Na2MnCoAs2 (P-4m2), +0.8% biaxial strain in the (110) plane by WC (remark: doubtful) => net magnetic moment μ 0.3 Bohr magnetons per atom
V3O4 (No. 227), biaxial ε_∥ = +2.4%, (001) plane by AM05 => net magnetic moment μ 0.9 Bohr magnetons per atom